crystal, space group, functional, formation energy per atom [eV/atom], measured
InPtBa, Pnma, r2SCAN+rVV10, -0.80, -
Fe2Mn3Si3, P63/mcm, r2SCAN, -0.37, -
BiLiO3, Pnna, r2SCAN+rVV10, -1.39, -
Al5Ga4In3As12, I-4, r2SCAN, -0.50, -
CdZr16MgC8Te6, Pm, r2SCAN, -0.92, -
chalcopyrite FeCuS2, -, r2SCANh, -0.60, "formation enthalpy -190.4 kJ/mol (tetragonal, 298 K)"
Si4N5, R-3, r2SCAN, -1.14, -
PdSiB2O6, I-42d, r2SCAN+rVV10, -2.27, -
Mn3CaSi2O8, Pmn21, r2SCAN+U, -2.76, -
LiZnBeAlS4, I-4, r2SCAN, -1.27, -
Sn2Sr3Se5, P1, r2SCAN+rVV10, -1.60, -
MnSiTe3, P-31m, r2SCAN, -0.30, -
Ni3Cu2Al5, P4/mmm, r2SCAN, -0.51, -
ScHfGe, P4/nmm, r2SCAN, -0.70, -
TlCa5Co2Se8O24, C2, r2SCAN+U, -1.72, -
NiCaSr, Pnma, r2SCAN, 0.09, -